Simulation summary

RPBE on rescaled r2SCAN geometries predicts that a free-standing 0.49 nm diameter [010] nanowire of Cu3Al (Pmmn) (with the a axis shorter than b, 8 atoms per repeat, as Al2Cu6, 300 K, current along the wire) (remark: not checked against measurements; very sensitive to the Fermi level; run without spin, though it may be magnetic) has a ballistic conductance for a Fermi level shift of -0.2 eV of 2.11 G₀, a ballistic conductance for a Fermi level shift of -0.1 eV of 2.84 G₀, a ballistic conductance for a Fermi level shift of +0.1 eV of 1.30 G₀ and a ballistic conductance for a Fermi level shift of +0.2 eV of 2.57 G₀.

hybrid DFT (HSE06) predicts that Cl on O's site next to Zr on Al's site in alpha-Al2O3 (R-3c) (in its lowest form at each charge) (remark: the spin is unsure; the supercell may bias an open shell's anisotropy; not checked against measurements) has a thermodynamic transition level ε(+1/0) relative to the valence band maximum at a hydrostatic volumetric strain of -1.5% of 6.692 eV, a thermodynamic transition level ε(+1/0) relative to the valence band maximum at a hydrostatic volumetric strain of +1.5% of 6.592 eV, a defect level E(+1/0) − E_v, (001) biaxial strain of -2% of 6.639 eV, a defect level E(+1/0) − E_v, (001) biaxial strain of +2% of 6.402 eV, a CTL (+1/0) from the valence band edge at -1% strain, [100] uniaxial loading, most favourable orientation of 6.638 eV and a CTL (+1/0) from the valence band edge at +1% strain, [100] uniaxial loading, most favourable orientation of 6.607 eV.

HISS gives the V(Ga) defect in zinc-blende gallium(III) phosphide (F-43m, cubic) (net spin 1 μB at charge -2 and 0 μB at charge -3) a ΔQ (-2/-3) of 2.88 amu^½ Å and a maximum atomic displacement between charge states -2 and -3 of 0.27 Å.

PBEsol ΔSCF on r2SCAN+rVV10 geometries gives a Mo atom (in ClMo; bonded to Cl, and to 3 Ta of the surface) of reacted MoO2Cl2 (split into ClMo (on Ta), 2 × O (on Ta) and Cl (on Ta)) on bare θ-TaN(0001), ending in Ta (coverage 1.12 per nm²) (remark: not checked against measurements; the surface is metastable, as it has a lower form; other products may be lower; less sure for a transition metal in a compound) a work-function-corrected Mo 3d5/2 BE shift (adsorbate-free surface Φ added) relative to Mo coordinated by 2 O and 2 Cl in gas-phase MoO2Cl2 of -6.96 eV.

rev-vdW-DF2 predicts that the reaction Ru(C6H6)(chd)* → Ru(chd)* + C6H6* on Ru(10-15) precovered with 11.8 H per nm² (1.69 nm² cell, chd: 1,3-cyclohexadiene) has a breaking Ru-C bond distance at the TS of 2.41 Å, a ν‡ (magnitude of the imaginary frequency, fixed slab) of 310 cm-1, a net charge on the adsorbate at the saddle point (Bader partitioning) of -0.11 e and a zero-point energy correction to the forward activation energy of -0.04 eV.

DFT (r2SCAN) predicts that an ordered alloy with In on 1 of 16 Cu sites in Cu (Fm-3m) (neutral Cu15In cell of symmetry Im-3m) has a mean lattice parameter ⟨a⟩ (host-cell basis) of 3.636 Å.

RPBE gives substitutional Mn–V_Ni pair diffusion along the Σ3 (111)[1-10] symmetric tilt grain boundary in CsCl-type NiAl (remark: not checked against measurements; a path might leave an antisite behind; a lower path may exist) a diffusion barrier along [1-10] of 1.89 eV, a diffusion barrier along [11-2] of 1.89 eV, an excess migration barrier over bulk for the easiest direction of -0.51 eV and a migration barrier in the easiest direction minus the bulk's, plus the segregation energy of -0.90 eV.

hybrid DFT (HSE06) predicts that W on Ga's site with added H near the interface of amorphous Al2O3 on β-Ga2O3(-201) (2.3 Å into the β-Ga2O3 from interface 1) (remark: one site in one model; the passivant doesn't stay bonded at the defect; its depth differs with its charge) has a total spin moment in charge state +4 of 0.00 Bohr magnetons.

PBEsol on r2SCAN+rVV10 geometries gives a free-standing ZrO2 slab (parent phase: polar orthorhombic Pca21, orientation: (100), cation layers: 6) (polar axis c, with 1 × (O replaced by 2 Cl) on each face per 26 Å² cell) (remark: not checked against measurements; the bare film is only metastable) a reaction energy ΔE_r of the pristine film with HCl, releasing H2O, per O replaced by 2 Cl (negative if favourable) of -0.922 eV.

rev-vdW-DF2 predicts that Ir(cyclo[CH2CH2CHCHCH2CHCHCH])(EtCp) adsorbed on Ir(100) (remark: this method missed its lab check; an adsorbate's ring lies on the surface, and has nearly left its metal) has a formation energy w.r.t. Ir(s) + CH4(g) + H2(g) of 11.09 eV.

DFT (PBEsol) predicts that the Zr impurity at the Mo(110)/bcc-Ta(110) coincidence-site-lattice interface (one solute atom per 0.63 nm², matched at 9:8 surface cells, rotated by 19.5°, Ta strained by 1.1% and 1.1%) (remark: the same calculation in r2SCAN missed its lab check; an idealized interface, with no sites tried inside the Ta; an atom of the conductor has entered the other material) has a free-surface minus interface segregation energy per solute atom (Rice-Wang, negative = embrittling), with the solute on the Ta fracture surface of 0.64 eV.

hybrid DFT (HSE06) predicts that a Si vacancy near the interface of HfO2/SiO2 on Si(001) (4.4 Å into the Si from interface 1, the upper (001) face of Si against SiO2, at a site bonded to 4 Si) (remark: one site in one model; the defect moves or rebonds away from this site; a nearby site is lower; a lower state of another sort isn't counted; not converged with the cell's size; a broken-symmetry spin state; this method missed its lab check) has a (+2/0) charge transition level above the Si VBM of 0.15 eV, a (+2/0) charge transition level below the CBM of Si of 0.98 eV, a (+2/0) charge transition level above the a-SiO2 VBM of 4.12 eV, a separation between the amorphous SiO2 conduction-band edge and the +2/0 trap level, E_C − E_t of 3.36 eV, a (+2/0) charge transition level above the a-HfO2 VBM of 3.36 eV and a separation between the amorphous HfO2 conduction-band edge and the +2/0 trap level, E_C − E_t of 2.20 eV.